Simulation summary

Co3NiCu3Hg in P-6m2; PBE; net moment 0.61 μB/atom
Lu1 O7 Sc1 Ti2 in No. 12; SCAN (remark: doubtful: it includes the strain energy of another functional's geometry); energy relative to the C2 order -2.199 meV/atom